Computed values

- amorphous Hf–Si–O (16.7 at.% Hf, 16.7 at.% Si and 66.7 at.% O), Ti-on-Si substitution (Ti<sub>Si</sub>), site-averaged: HSE06 (remark: this method failed its lab check; a learned potential made the glass; the carrier often lies away from the defect) (+/0) thermodynamic transition level above the valence band edge 0.66 eV, (+/0) thermodynamic transition level below the conduction band edge 5.27 eV